Task: estimate the HISS result for the polar-face nitrided SiO2/4H-SiC interface with a C adatom dangling bond over a second-layer C, backed by three Si (0.5 Å into the amorphous SiO2 from interface 1, the Si face, (0001), of 4H-SiC against nitrided SiO2, total charge +1, reaction: C-H → bare C + H in a nearby bond) (remark: one path at one site in one model; the bonds that change differ from those named; an end point may not be fully relaxed; the path dips below its end; the same calculation in HSE06 missed its lab check).
Answer: energy difference between final and initial states, E_f − E_i 2.16 eV